Calculations on Br$_4$CsF$_4$Fr$_3$ (No. 38) with PET-MAD-S 1.6 (machine-learned potential) (remark: without LO-TO splitting) yield a highest zone-center phonon frequency of 275 cm-1.